DFT results

hexagonal GaN, Mg substituting for Ga adjacent to a N vacancy, charge +1, spin 1/2, about Cs symmetry, nucleus: Ga with 3 N at 1.89 Å, 3.55 Å from the atom with the most spin / HSE (remark: this charge is never the stable one) / quadrupole coupling eQVzz/h of ⁶⁹Ga 89.4 MHz / field-gradient asymmetry η 0.02 / net spin on the atom (in its Voronoi cell) 0.138 electrons / net s spin on the atom (in its PAW sphere) 0.001 electrons / net p spin on the atom (in its PAW sphere) 0.031 electrons / net d spin on the atom (in its PAW sphere) 0.007 electrons
the gas-phase dissociation BeCl⁺ → Be⁺ + Cl / ωB97M-V//ωB97X-D3(BJ) (remark: not checked against measurements) / dissociation energy at 0 K 4.38 eV
nitrided SiO2 on Si(001), Si atom (bonded to 1 H at 1.50 Å, 1 N at 1.75 Å and 2 Si at 2.33 to 2.35 Å; bonded to the added H; 1.3 Å into the Si from the interface) at a regular Si-Si bond with added H (charge -1; 1.2 Å into the Si from the interface) in a stack / PBEsol ΔSCF on HSE06 geometries (remark: atoms' shifts narrowly missed their lab check; one small model of the interface; atoms move off their sites; the frozen core made Si's shifts 12% too large in test molecules) / core-level Si 2p binding-energy shift (relative to the mean line inside the Si without the defect) 0.30 eV / initial-state part of the Si 2p shift (relative to the mean line inside the Si without the defect) -0.15 eV / final-state (screening) part of the Si 2p shift (relative to the mean line inside the Si without the defect) 0.45 eV
surface reaction Al(CH$_3$CH(CH$_2$)CH$_3$)F(ads) → Al(CH$_3$CH(CH$_2$)CH$_3$)(ads) + F(ads) on CoAl(110) with Al/Co termination / optB88-vdW//rev-vdW-DF2 (remark: this method puts whole depositions too far uphill) / reaction energy (each species adsorbed separately) 0.56 eV
reaction Ta((CH3)3CN)* → Ta(CH3C(CH2)(CH3)N)* + H* on Si-terminated TaSi2(10-12) / harmonic transition-state theory on rev-vdW-DF2 (remark: this method missed its lab check on barriers; the barrier may be too low, as DFT didn't follow the whole path) / log10 of the forward rate constant in s⁻¹ (200 °C) 4.2 / log10 of the forward rate constant in s⁻¹ (300 °C) 5.8 / log10 of the forward rate constant in s⁻¹ (400 °C) 6.9 / log10 of the backward rate constant in s⁻¹ (300 °C, per site at unit coverages) 4.3
hydrolysis of the Si–C bond in Si(OH)$_3$-CH$_2$SiH$_3$ (a cluster model of SiC or SiCO) by water in aqueous solution, extra explicit H2O: 2, medium: pure water, mechanism: direct with no adduct / PBE0-D3(BJ)/SMD//B3LYP-D4 (remark: this method missed its lab check) / Gibbs energy of the reactant complex relative to the separated reactants (25 °C) 8.8 kJ/mol / Gibbs energy of the transition state relative to the separated reactants (Si-O forms, Si-C breaks and H transfer, 25 °C) 182.5 kJ/mol / Gibbs energy of the product complex relative to the separated reactants (25 °C) -65.9 kJ/mol
SiIN(CH$_3$)$_2$(ads) → N(CH$_3$)$_2$(ads) + SiI(ads) on C49-TiSi$_2$(021) (Si termination, a < c < b) / r²SCAN+rVV10//rev-vdW-DF2 (remark: the same calculation in rev-vdW-DF2 missed its lab check) / activation barrier from the adsorbed reactant 0.33 eV
iron–bromine neutral-atom pair in isolation, state: lowest found, energy reference: free atoms / scalar-relativistic LDA (remark: not checked against measurements) / interaction energy (1.2 Å apart) 38.27 eV / interaction energy (1.3 Å apart) 22.53 eV / interaction energy (1.4 Å apart) 12.46 eV / interaction energy (1.5 Å apart) 5.953 eV / interaction energy (1.6 Å apart) 1.772 eV / interaction energy (1.8 Å apart) -2.487 eV